DFT results

TiSiO4 (titanium orthosilicate) (space group F-43m, #216) was studied in GW (G₀W₀@PBEsol), where its calculated direct gap Eg,dir equals 7.272 eV. ordered In0.5Ga0.5As (space group P3m1, #156) was studied in MACE-MPA-0 (machine-learned potential), where its volume per atom equals 26.9 Å³/atom. PNbS4 (space group I-4, #82) (biaxially strained by -1% in the (001) plane) was studied in r²SCAN (remark: without LO-TO splitting), where its highest phonon wavenumber at q = 0 (without LO–TO splitting) equals 441 1/cm. Na3Cl2I (space group P-3m1) (+2.4% biaxial strain in the (0001) plane, other dimensions held) was studied in GW (G₀W₀@LDA), where its calculated direct gap Eg,dir equals 5.068 eV.